crystal	space group	theory	remark	result
CsLiTeSe	P3m1	r2SCAN	-	directional harmonic mean hole mass ⟨1/m_h*⟩⁻¹ 1.165 m₀
LaYAl2O6	P4/mmm	SCAN	doubtful	directional harmonic mean hole mass ⟨1/m_h*⟩⁻¹ 0.866 m₀
Ta6NiAs2	P-62m	PBEsol	-	formation energy from the elements -0.31 eV/atom
TiNb3S4Se4	P3m1	r²SCAN+D3(BJ)	-	volume 21.0 Å^3/atom